Simulation summary

B on Si's site next to interstitial O in 4H-SiC (space group P63mc) (4H polytype, charge 0, spin 1/2, on the hexagonal site of Si, about C1 symmetry, nucleus: C with 1 O at 1.44 Å and 3 Si at 1.86 to 1.88 Å, 3.62 Å from the atom with the most spin) was studied in HSE06, where its ¹³C hyperfine tensor eigenvalue with the smallest absolute value equals 7.68 MHz, its middle principal component of the carbon-13 HFC tensor (ordered by magnitude) equals 8.27 MHz, its largest-magnitude principal value of the ¹³C hyperfine tensor equals 18.3 MHz and its core-polarization contribution to the ¹³C isotropic hyperfine coupling constant equals -2.82 MHz.